Calculated properties

With DFT (PBEsol), we obtain for Ba2SH2 (P-3m1) (at 4.5 GPa) a static dielectric constant of 9.8.
With HSE06 hybrid DFT, we obtain for Mg2LaHgP3 (P63/mmc) (-1.2% uniaxial strain along [11-20]) a calculated band gap of 0.39 eV.
Calculations on ZnGa2SnN4 (I-4) with DFT (PBEsol) yield an elastic constant C13 of 135.4 GPa, an elastic constant C33 of 228.0 GPa, an elastic constant C44 of 122.7 GPa, a Poisson's ratio (Hill average) of 0.285, a longitudinal speed of sound in a polycrystal of 6.632 km/s and a transverse speed of sound in a polycrystal of 3.638 km/s.
Calculations on Cs3RbPd2Te4 (C2) with HSE06 hybrid DFT yield a calculated band gap of 1.27 eV.
Calculations on Rb2BrI (R-3m) with optB88-vdW (remark: without LO-TO splitting) yield a highest zone-center phonon of 94 cm⁻¹.
With DFT (PBEsol), we obtain for MgZn3Zr4Rh4 (I4mm) (remark: without LO-TO splitting) a highest zone-center phonon of 318 cm⁻¹.
With HSE06 hybrid DFT, we obtain for Cd2Zn4S5Se (R3m) a volume of 22.3 Å³ per atom.
With DFT (PBEsol), we obtain for NaInSe2 (R-3m) a lowest optical phonon at the zone centre (negative if imaginary) of 93.43 cm⁻¹, a mean lattice thermal conductivity at 300 K of 1.855 W/(m K), a lattice thermal conductivity across the c axis at 300 K of 2.266 W/(m K), a lattice thermal conductivity along the c axis at 300 K of 1.034 W/(m K) and a mean lattice thermal conductivity at 300 K with a single isotope of each element of 1.864 W/(m K).